Crystal  Space group  System  Method  Absolute Seebeck coefficient S(T = 300 K) at doping level N = 1e+18 cm⁻³ [μV/K]  Absolute Seebeck coefficient S(T = 300 K) at doping level N = 1e+19 cm⁻³ [μV/K]  Absolute Seebeck coefficient S(T = 300 K) at doping level N = 1e+20 cm⁻³ [μV/K]  Absolute Seebeck coefficient S(T = 300 K) at doping level N = 1e+21 cm⁻³ [μV/K]
Ti2ZnCaO6  C2/c  mobile electrons  r2SCAN with spin–orbit coupling  -746  -548  -350  -154